DFT results

| Crystal | Space group | System | Functional | Remark | Result |
|---|---|---|---|---|---|
| BiPb | - | (110) surface slab, ~12 Å thick ({100} of the parent cubic lattice), outermost Pb replaced by Zn | GGA-PBEsol | - | mean nearest-neighbour distance 3.231 Å; vertical height h between the lowest and highest atoms 9.145 Å; distance from a substituted site to the nearest host atom in the film 3.120 Å |
| MoTe4Br | P-1 | sheet, 2 layers | r2SCAN+rVV10 | - | mean nearest-neighbour distance 2.755 Å; vertical height h between the lowest and highest atoms 11.20 Å; average interlayer distance d 6.671 Å |
| HfMoN2 | P-6m2 | (11-20) surface, 4.5 Å film | GGA-PBEsol | - | mean nearest-neighbour distance 2.032 Å; vertical distance between the film's topmost and bottommost nuclei 2.993 Å; minimum atomic pair distance r_min 2.005 Å |
| Bi2Te3 | R-3m | sheet, 1 layer | PBE+D3(BJ) | - | mean nearest-neighbour distance 3.094 Å; vertical height h between the lowest and highest atoms 7.575 Å; lattice constant a 4.351 Å |
| (001) N5Nb3 surface | No. 63 | 15.5 Å thick film | GGA-PBE | - | mean nearest-neighbour distance 1.968 Å; vertical distance between the film's topmost and bottommost nuclei 14.30 Å; minimum atomic pair distance r_min 1.841 Å |
| Bi2S3Sb2SeTe2 | No. 6 | isolated sheet, 1-layer | PBE+D3(BJ) | - | mean nearest-neighbour distance 2.786 Å; vertical height h between the lowest and highest atoms 7.168 Å; lattice constant a 4.081 Å; unit-cell parameter b 7.074 Å |
| (11-20) AuFeSe2 surface | No. 160 | 8.2 Å thick film | GGA-PBE | doubtful: the cells may differ in a second way, such as a distortion that only some of them made, so their differences needn't come from the stated change | mean nearest-neighbour distance 2.389 Å; vertical distance between the film's topmost and bottommost nuclei 5.710 Å; minimum atomic pair distance r_min 2.284 Å |
| (110) modified-fluorite O2Ru surface | - | 6.8 Å thick film | GGA-PBEsol | - | mean nearest-neighbour distance 1.888 Å; vertical distance between the film's topmost and bottommost nuclei 6.561 Å; minimum atomic pair distance r_min 1.851 Å |
| (0001) Cd3Sc surface | No. 194 | 7.2 Å thick film | r²SCAN | - | mean nearest-neighbour distance 3.057 Å; vertical distance between the film's topmost and bottommost nuclei 5.035 Å; minimum atomic pair distance r_min 3.024 Å |
| (11-20) Ge2Pb3Si surface | No. 156 | 9.0 Å thick film | GGA-PBE | - | mean nearest-neighbour distance 2.749 Å; vertical distance between the film's topmost and bottommost nuclei 7.577 Å; minimum atomic pair distance r_min 2.693 Å |
| (110) zinc-blende AlSb surface | - | 19.8 Å thick film | GGA-PBE | - | mean nearest-neighbour distance 2.689 Å; vertical distance between the film's topmost and bottommost nuclei 18.16 Å; minimum atomic pair distance r_min 2.665 Å |
| YbGePI | R3m | sheet, 1 layer | rev-vdW-DF2 | - | mean nearest-neighbour distance 2.763 Å; vertical height h between the lowest and highest atoms 4.994 Å; lattice constant a 3.926 Å |